DFT results

compound; space group; case; method; result
rhombohedral perovskite LaCuO3; -; -1.5% isotropic strain within the (10-10) plane; PBEsol; minimum optical phonon frequency ω_min at the Γ point (imaginary modes negative) 72.56 cm^-1
tetragonal Fe1 Sb1 Zn1; P4/nmm; -; LDA; calculated band gap 0.00 eV
trigonal Al2 O1 Ti6; P-3m1; -; LDA; formation energy from the elements -0.97 eV per atom
rhombohedral Al1 Bi2 N5 Sc2; R3m; -; HSE06; density of states N(E) averaged over approximately E_F ± 0.2 eV 0.107 states/eV per atom